Calculated properties

At the r2SCAN+rVV10 level, AbC AcB-stacked antiparallel bilayer CaBr2 of CdI2 type (sites labeled bottom to top, uppercase for anions and lowercase for cations) (remark: not checked against measurements) shows an electrostatic potential of the top vacuum region relative to the bottom one of -38.8 mV, an avg. ESP at upper-layer atoms minus avg. ESP at lower-layer atoms of -37.4 mV and a transferred electron density Δn (bottom layer → top layer) of 0.66 ×10¹² cm⁻².
According to optB86b-vdW, a bilayer of GaSe-type GaInS2 (S-Ga-In-S from the bottom) on PtSe2 midway between AbC AccA and AbC BaaB stacking (anion positions in capital letters, lowest plane first, strained to remove the lattice mismatch) (remark: not checked against measurements) has an electrostatic potential of the top vacuum region relative to the bottom one of -271.5 mV.
At the HSE06-D3(BJ) on r2SCAN+rVV10 geometries level, BP on MoSSe in AbA Ca stacking, MoSSe ordered Se-Mo-S from the bottom (anion positions in capital letters, lowest plane first, strained to remove the lattice mismatch) (remark: not checked against measurements) shows an electrostatic potential of the top vacuum region relative to the bottom one of -633.7 mV.
According to optB86b-vdW, ZrS2 under HfSSe (Se-Hf-S from the bottom), AbC CaB-stacked bilayer (anion positions in capital letters, lowest plane first, strained to remove the lattice mismatch) (remark: not checked against measurements) has an electrostatic potential of the top vacuum region relative to the bottom one of 85.4 mV.